First-principles data

crystal	symmetry	system	functional	result	observed
monoclinic CoPt3Ni4Si8	No. 8	-1.5% [001] uniaxial strain, lateral dimensions fixed	DFT-PBEsol	DOS near E_F (about ±0.4 eV) 0.271 states/eV per atom; energy difference ΔE with respect to the unstrained lattice 2.729 meV atom⁻¹; σ (uniaxial, tension positive) -4.459 GPa	-
trigonal TiGe3C4	No. 156	-	PET-OMat-S (machine-learned potential)	lowest zone-center optical phonon frequency (negative if imaginary) 97.74 cm-1	-
monoclinic ordered Sc0.6In0.2Ga0.2N	No. 8	(001) plane strained biaxially by +1.2%	DFT-PBEsol	cell volume per atom 11 A^3/atom	-
orthorhombic LiZrNbAg	No. 25	-	DFT-PBE	cell volume per atom 18 A^3/atom	-
ordered Mo0.5W0.5Te2	-	two-dimensional structure, biaxial strain ε_∥ = +1.5%	DFT-r2SCAN	VBM depth below vacuum 5.0 eV	-
SnO	-	two-dimensional structure, uniaxially strained by +2.4% along a shortest lattice vector	DFT-PBE	electron affinity χ 2.4 eV	-
VReS4	-	two-dimensional structure, biaxial strain ε_∥ = -1%	DFT-r2SCAN	orientationally averaged effective hole mass (harmonic average) 2.435 mₑ; energy difference ΔE with respect to the unstrained lattice 3.321 meV atom⁻¹; mean in-plane 2D stress (positive = tensile) -1.813 N/m	-
rock salt NaF	No. 225	-	LDA (VWN)	calculated electronic band gap 6.0 eV	band gap 11.5 eV (approximate)
MoVS3Se	P3m1	-3.6% biaxial strain in the (0001) plane, other dimensions held	PBE+D3(BJ)	avg. NN distance r_NN 2.365 Å; d_min(Mo–first shell) 2.368 Å; maximum first-shell Mo–neighbour separation r_max 2.502 Å	-
monoclinic HfTi5C3N3	No. 8	+3.6% biaxial strain parallel to (100), zero out-of-plane strain	GFN1-xTB (tight binding)	energy difference ΔE with respect to the unstrained lattice 39.45 meV atom⁻¹; avg. in-plane stress (+ = tension) 15.67 GPa	-
trigonal Hf3Nb3Al2C4	No. 164	[0001] axis strained uniaxially by -1.5%	PET-MAD-S 1.6 (machine-learned potential)	energy difference ΔE with respect to the unstrained lattice 2.800 meV atom⁻¹; σ (uniaxial, tension positive) -4.242 GPa	-
rhombohedral Co2Te3	No. 148	-	PBE+D2	DOS near E_F (about ±0.2 eV) 0.729 states/eV per atom; spin polarization P close to the Fermi level -24.83 %; largest local magnetic moment (spin contribution) 0.707 Bohr magnetons	-